NiO2 (R-3m), sheet, 1 layer / HSE12 / conduction band minimum below the vacuum level 6.65 eV